{"compound": "Zr2Rh on H-terminated diamond(001)", "method": "r2SCAN with HSE06 band edges", "remark": "this method failed its lab check", "Ec − EF at the interface [eV]": 4.07, "EF − Ev at the interface [eV]": 1.23}
{"compound": "monolayer MoTe2 on Pt(111)", "method": "r2SCAN+rVV10 with HSE06 band edges", "remark": "this method failed a lab check: a barrier's change between two contacts, against spectra", "Ec − EF at the interface [eV]": 0.862, "EF − Ev at the interface [eV]": 0.514}
{"compound": "ScAg4 on H-terminated diamond(001)", "method": "r2SCAN with HSE06 band edges", "remark": "this method failed its lab check", "Ec − EF at the interface [eV]": 4.58, "EF − Ev at the interface [eV]": 0.72}
{"compound": "PtSn/GaN (000-1) interface", "method": "r2SCAN with HSE06 band edges", "remark": "this method failed its lab check", "Ec − EF at the interface [eV]": 1.98, "EF − Ev at the interface [eV]": 1.17}
{"compound": "Pm-3m NbRh3(110) on R-3c LaAlO3(10-14)", "method": "r2SCAN+rVV10 with HSE06 band edges", "remark": "this method failed a lab check: a barrier's change between two metals on one substrate", "Ec − EF at the interface [eV]": 1.43, "EF − Ev at the interface [eV]": 3.81}
{"compound": "CuZn on BP(001)", "method": "r2SCAN with HSE06 band edges", "remark": "this method failed its lab check", "Ec − EF at the interface [eV]": 1.04, "EF − Ev at the interface [eV]": 0.91}
{"compound": "TaAl3/CdTe (001) interface", "method": "r2SCAN with HSE06 band edges", "remark": "this method failed its lab check", "Ec − EF at the interface [eV]": 0.25, "EF − Ev at the interface [eV]": 0.99}
{"compound": "LaMg (111) on a SrZnO2 (001) substrate", "method": "r2SCAN+rVV10 with HSE06 band edges", "remark": "this method failed a lab check: a barrier's change between two metals on one substrate", "Ec − EF at the interface [eV]": 0.46, "EF − Ev at the interface [eV]": 3.40}
{"compound": "InBi/diamond (001) interface", "method": "r2SCAN with HSE06 band edges", "remark": "this method failed its lab check", "Ec − EF at the interface [eV]": 4.34, "EF − Ev at the interface [eV]": 0.96}
{"compound": "Cu2Sb/β-Ga2O3 (100) interface", "method": "r2SCAN with HSE06 band edges", "remark": "this method failed its lab check", "Ec − EF at the interface [eV]": 0.94, "EF − Ev at the interface [eV]": 3.25}
{"compound": "AuGa2/Si (110) interface", "method": "r2SCAN with HSE06 band edges", "remark": "this method failed its lab check", "Ec − EF at the interface [eV]": 0.67, "EF − Ev at the interface [eV]": 0.45}
{"compound": "NiBi2/ZnO (10-10) interface", "method": "r2SCAN with HSE06 band edges", "remark": "this method failed its lab check", "Ec − EF at the interface [eV]": 0.15, "EF − Ev at the interface [eV]": 2.35}